{"compound": "MgCa₆O₇", "space_group": "R3̄, No. 148", "system": "Cuᵢ center", "method": "the study of a defect (r²SCAN, against HSE06's band edges)", "defect formation energy at mid-gap under the most favorable growth conditions [eV]": 3.52, "Cu_i formation energy (EF at midgap, elemental Cu reference) [eV]": 3.52}
{"compound": "W₂SiSe₆", "space_group": "Aem2, No. 39", "system": "Hᵢ center", "method": "the study of a defect (r²SCAN+rVV10, against HSE06's band edges)", "defect formation energy at mid-gap under the most favorable growth conditions [eV]": 1.67}
{"compound": "ZnLaCsTe₃", "space_group": "Cmcm, No. 63", "system": "Cu_{Zn} center", "method": "the study of a defect (r²SCAN, against HSE06's band edges, with one trapped carrier's self-interaction removed)", "defect formation energy at mid-gap under the most favorable growth conditions [eV]": -0.11}
{"compound": "Sn₂HfS₆", "space_group": "P3̄1m, No. 162", "system": "Ga_{Sn} center", "method": "the study of a defect (r²SCAN+rVV10, against HSE06's band edges, with one trapped carrier's self-interaction removed)", "defect formation energy at mid-gap under the most favorable growth conditions [eV]": 1.15}
{"compound": "Se₄₈S₇", "space_group": "C2, No. 5", "system": "Hᵢ center", "method": "the study of a defect (r²SCAN+rVV10, against HSE06's band edges)", "defect formation energy at mid-gap under the most favorable growth conditions [eV]": 1.25}
{"compound": "boron subarsenide (B₆As)", "system": "Hᵢ center", "method": "the study of a defect (r²SCAN+rVV10, against HSE06's band edges)", "defect formation energy at mid-gap under the most favorable growth conditions [eV]": 1.84}
{"compound": "CaSO3", "space_group": "P63", "system": "N on O's site", "method": "the study of a defect (r²SCAN, against HSE06's band edges, with one trapped carrier's self-interaction removed)", "defect formation energy at mid-gap under the most favorable growth conditions [eV]": 0.52}
{"compound": "HgAgTeI", "space_group": "P2₁2₁2₁, No. 19", "system": "Hᵢ center", "method": "the study of a defect (r²SCAN+rVV10, against HSE06's band edges)", "defect formation energy at mid-gap under the most favorable growth conditions [eV]": 1.72, "formation energy of H_i⁺ at the VBM [eV]": 0.71}
{"compound": "AlIn₂Sb₃", "space_group": "Cmc2₁, No. 36", "system": "Hᵢ center", "method": "the study of a defect (r²SCAN+rVV10, against HSE06's band edges)", "defect formation energy at mid-gap under the most favorable growth conditions [eV]": 1.68}
{"compound": "MgS", "space_group": "P6₃/mmc, No. 194", "system": "N_{S} center", "method": "the study of a defect (r²SCAN, against HSE06's band edges)", "defect formation energy at mid-gap under the most favorable growth conditions [eV]": 1.47}
{"compound": "GeSi3O8", "space_group": "P3221", "system": "N on O's site", "method": "the study of a defect (r²SCAN, against HSE06's band edges)", "defect formation energy at mid-gap under the most favorable growth conditions [eV]": 3.13}
{"compound": "Hf₃GeO₈", "space_group": "P4̄3m, No. 215", "system": "Liᵢ center", "method": "the study of a defect (r²SCAN, against HSE06's band edges)", "defect formation energy at mid-gap under the most favorable growth conditions [eV]": 1.66, "Li_i formation energy (EF at midgap, elemental Li reference) [eV]": -0.55}
{"compound": "Ag2ZnSiTe4", "space_group": "I-4", "system": "interstitial H", "method": "the study of a defect (r²SCAN, against HSE06's band edges)", "defect formation energy at mid-gap under the most favorable growth conditions [eV]": 1.61}
{"compound": "HfAu₂MgO₄", "space_group": "C2/c, No. 15", "system": "N_{O} center", "method": "the study of a defect (r²SCAN, against HSE06's band edges, with one trapped carrier's self-interaction removed)", "defect formation energy at mid-gap under the most favorable growth conditions [eV]": 3.84}
{"compound": "zircon-type HfSiO₄", "system": "Naᵢ center", "method": "the study of a defect (r²SCAN, against HSE06's band edges)", "defect formation energy at mid-gap under the most favorable growth conditions [eV]": 2.31, "Na_i formation energy (EF at midgap, elemental Na reference) [eV]": 1.46}
{"compound": "Zn₂HgLiBS₅", "space_group": "P1, No. 1", "system": "P_{S} center", "method": "the study of a defect (r²SCAN+rVV10, against HSE06's band edges, with one trapped carrier's self-interaction removed)", "defect formation energy at mid-gap under the most favorable growth conditions [eV]": 1.76}
{"compound": "BeCdS₂", "space_group": "Pca2₁, No. 29", "system": "P_{S} center", "method": "the study of a defect (r²SCAN+rVV10, against HSE06's band edges, with one trapped carrier's self-interaction removed)", "defect formation energy at mid-gap under the most favorable growth conditions [eV]": 1.04}
{"compound": "Cu₂SiTe₂Se", "space_group": "Cmc2₁, No. 36", "system": "Hᵢ center", "method": "the study of a defect (r²SCAN+rVV10, against HSE06's band edges)", "defect formation energy at mid-gap under the most favorable growth conditions [eV]": 1.13}
{"compound": "omeiite (OsAs2)", "space_group": "Pnnm", "system": "interstitial H", "method": "the study of a defect (r²SCAN+rVV10, against HSE06's band edges)", "defect formation energy at mid-gap under the most favorable growth conditions [eV]": 1.35}
{"compound": "La₂SiO₄Te", "space_group": "Pbcm, No. 57", "system": "Ca_{La} center", "method": "the study of a defect (r²SCAN, against HSE06's band edges, with one trapped carrier's self-interaction removed)", "defect formation energy at mid-gap under the most favorable growth conditions [eV]": -0.56, "photon energy at the acceptor emission maximum [eV]": 1.88}
{"compound": "CuAlSnS4", "space_group": "I-4", "system": "interstitial H", "method": "the study of a defect (r²SCAN, against HSE06's band edges, with one trapped carrier's self-interaction removed)", "defect formation energy at mid-gap under the most favorable growth conditions [eV]": 1.30}
{"compound": "Al₂InAsP₂", "space_group": "Cmc2₁, No. 36", "system": "Si_{P} center", "method": "the study of a defect (r²SCAN+rVV10, against HSE06's band edges)", "defect formation energy at mid-gap under the most favorable growth conditions [eV]": 1.08}
{"compound": "GaZnCuSrSe₂S₂", "space_group": "P3₁, No. 144", "system": "P_{S} center", "method": "the study of a defect (r²SCAN, against HSE06's band edges)", "defect formation energy at mid-gap under the most favorable growth conditions [eV]": 1.00}
{"compound": "MgCdTe2", "space_group": "I-42d", "system": "Sb on Te's site", "method": "the study of a defect (r²SCAN+rVV10, against HSE06's band edges)", "defect formation energy at mid-gap under the most favorable growth conditions [eV]": 0.93}
{"compound": "NaYBi2MgI12", "space_group": "P312", "system": "Pb on Bi's site", "method": "the study of a defect (r²SCAN+rVV10, against HSE06's band edges)", "defect formation energy at mid-gap under the most favorable growth conditions [eV]": 0.37}
{"compound": "AlSbO₄", "space_group": "P4̄2₁m, No. 113", "system": "Si_{Al} center", "method": "the study of a defect (r²SCAN+rVV10, against HSE06's band edges, with one trapped carrier's self-interaction removed)", "defect formation energy at mid-gap under the most favorable growth conditions [eV]": 0.45}
{"compound": "BiK₃O", "space_group": "P2₁/m, No. 11", "system": "Hᵢ center", "method": "the study of a defect (r²SCAN+rVV10, against HSE06's band edges)", "defect formation energy at mid-gap under the most favorable growth conditions [eV]": 1.02}
{"compound": "In₂BaO₄", "space_group": "P2₁/c, No. 14", "system": "Naᵢ center", "method": "the study of a defect (r²SCAN, against HSE06's band edges)", "defect formation energy at mid-gap under the most favorable growth conditions [eV]": 1.16, "Na_i formation energy (EF at midgap, elemental Na reference) [eV]": -0.20}
{"compound": "Nd3Ac5O12", "space_group": "P3m1", "system": "O vacancy", "method": "the study of a defect (r²SCAN, against HSE06's band edges)", "defect formation energy at mid-gap under the most favorable growth conditions [eV]": -2.04}
{"compound": "Al₅Ag₃S₉", "space_group": "Cc, No. 9", "system": "P_{S} center", "method": "the study of a defect (r²SCAN+rVV10, against HSE06's band edges)", "defect formation energy at mid-gap under the most favorable growth conditions [eV]": 0.07}
{"compound": "Zn₃BaS₄", "space_group": "P3₁21, No. 152", "system": "P_{S} center", "method": "the study of a defect (r²SCAN+rVV10, against HSE06's band edges)", "defect formation energy at mid-gap under the most favorable growth conditions [eV]": 0.98}
{"compound": "MgB₁₂C₂", "space_group": "Imma, No. 74", "system": "Hᵢ center", "method": "the study of a defect (r²SCAN+rVV10, against HSE06's band edges)", "defect formation energy at mid-gap under the most favorable growth conditions [eV]": 2.41, "formation energy of H_i⁺ at the VBM [eV]": 0.94}